[HSE06] orthorhombic strontium thiogallate(023) surface (space group Cccm), terminated by a half-occupied layer of Ga₂S₂, with S beneath, from the bulk band edges: CBM depth below vacuum = 2.9 eV
[r2SCAN+rVV10 with HSE06 band edges] cubic CdMg₃Te₄ (space group P4̄3m), Li_Mg, in the growth limit that most favours this defect: defect formation energy at mid-gap = 0.24 eV